| Crystal | Symmetry | Method | Absorption of a small sphere in water (400 to 700 nm) [μm²/μm³] | Absorption of a small sphere in water (700 to 1350 nm) [μm²/μm³] |
|---|---|---|---|---|
| PbHgO | P4/nmm | r2SCAN+rVV10 | 4.3 | 0.05 |